Simulation summary

According to optB88-vdW, AlAsIn3N2P (P1, No. 1) has an average DOS within approximately ±0.4 eV of the Fermi level of 0.056 states/eV per atom.